Calculated properties

PtSSe, two-dimensional structure, bilayer, parallel stacking, Se over Se
functional: LDA
calculated smallest direct gap: 0.833 eV

InGa₂N₃ (No. 156)
functional: AM05
mean electron effective mass: 0.08 m_e